DFT results

1. NiSi in Pnma, no. 62, Ni_Si–V_Si defect complex: RPBE (remark: the same calculation in r2SCAN missed its lab check on diffusion in compounds; its lowest form is Ni vacancy plus 2 × Ni on Si's site; a lower path may exist) migration barrier (along a) 1.44 eV, activation energy of diffusion, formation plus migration (along a, stoichiometric crystal at 300 °C) 4.35 eV, migration barrier counted from the lowest metastable state on its path (along a) 1.29 eV, saddle-point energy relative to the unreconstructed defect (along a) 1.36 eV, migration barrier (along c) 1.49 eV, activation energy of diffusion, formation plus migration (along c, stoichiometric crystal at 300 °C) 4.39 eV
2. diffusion of the Ni self-interstitial along the Σ7 (321)[-111] symmetric tilt grain boundary in CsCl-type NiAl: PBEsol (remark: not checked against measurements) migration barrier (along [-111]) 0.57 eV
3. TiN in Fm-3m, Fe migration by the interstitial mechanism: RPBE on r2SCAN geometries (remark: not checked against measurements) migration barrier (in all three dimensions) 0.69 eV, solution energy at the highest saddle (against bulk Fe) 6.96 eV
4. WC-type TaN, Ge–vacancy pair moving on the Ta sublattice, path: the lowest for long-range travel within one plane: r2SCAN (remark: not checked against measurements) migration barrier 2.94 eV